DFT results

compound & case & method & remark & result \\
\hline
SiH3CH3* dissociating to SiH2CH3* + H* on Ni/Si-terminated NiSi(111) at 1.3 iPr-amd/nm² & 1.54 nm² cell, iPr-amd: N,N'-diisopropylacetamidinate & rev-vdW-DF2 & this method missed its lab check on clean surfaces' barriers; an adsorbed state may be short-lived; only an estimate, as no saddle converged & transition-state energy relative to the adsorbed reactant 0.23 eV \\
reaction Rh(C2H4)2(Cp)* → Rh(C2H4)(Cp)* + C2H4* on Rh(111) precovered with 5.1 O per nm² & lateral cell area: 1.57 nm² & r2SCAN+rVV10//rev-vdW-DF2 & the same calculation in rev-vdW-DF2 missed its lab check on clean surfaces' barriers; only an estimate, as no saddle converged; the slab's lower magnetic state isn't used & transition-state energy relative to the adsorbed reactant 1.43 eV; change in apparent activation energy relative to the clean surface, both measured from the gas phase 0.03 eV \\
the reaction CH3N* → CH3* + N* on Al-terminated NiAl(100) & - & r2SCAN+rVV10//rev-vdW-DF2 & the same calculation in rev-vdW-DF2 missed its lab check & transition-state energy relative to the adsorbed reactant 1.67 eV \\
CH4* → CH3* + H* on Al/Cu-terminated η2-CuAl(001) (axes b < c < a) & - & rev-vdW-DF2 & this method missed its lab check & transition-state energy relative to the adsorbed reactant 1.42 eV; transition-state energy referenced to the vapour-phase reactant 1.29 eV \\